Simulation summary

- Ca2N in R-3m, (11-20) surface, 8.9 Å film: WC density of electronic states g(E) within roughly 0.2 eV on either side of the Fermi level 0.349 states/eV per atom
- W, (111) facet, film 10.1 angstroms in thickness: DFT (PBE) density of electronic states g(E) within roughly 0.2 eV on either side of the Fermi level 0.620 states/eV per atom
- Al2Ti in Fm-3m, (111) surface, 7.1 Å film: vdW-DF-cx (remark: doubtful: the cells may differ in a second way, such as a distortion that only some of them made, so their differences needn't come from the stated change) density of electronic states g(E) within roughly 0.2 eV on either side of the Fermi level 0.971 states/eV per atom
- NbIr3 in Pm-3m, (111) surface, 9.1 Å film: DFT (PBE) density of electronic states g(E) within roughly 0.2 eV on either side of the Fermi level 0.821 states/eV per atom
- L11 NiCu in R-3m, (11-20) surface, 5.0 Å film: DFT (PBEsol) density of electronic states g(E) within roughly 0.2 eV on either side of the Fermi level 1.234 states/eV per atom, electron spin polarization in an energy window around E_F -66.43 %, maximum spin magnetic moment on a single atom 0.526 Bohr magnetons
- Fe2Co in Cmmm, no. 65, (010) facet, film 5.9 angstroms in thickness: DFT-LDA (remark: doubtful) density of electronic states g(E) within roughly 0.2 eV on either side of the Fermi level 0.881 states/eV per atom, electron spin polarization in an energy window around E_F -32.85 %
- CoFe in Cmmm, (010) surface, 10.0 Å film: DFT-LDA density of electronic states g(E) within roughly 0.2 eV on either side of the Fermi level 1.117 states/eV per atom, electron spin polarization in an energy window around E_F -60.26 %, maximum spin magnetic moment on a single atom 2.686 Bohr magnetons
- Heusler SnMnNi2, (110) facet, film 4.2 angstroms in thickness: DFT-LDA density of electronic states g(E) within roughly 0.2 eV on either side of the Fermi level 0.777 states/eV per atom, electron spin polarization in an energy window around E_F -14.75 %, maximum spin magnetic moment on a single atom 4.044 Bohr magnetons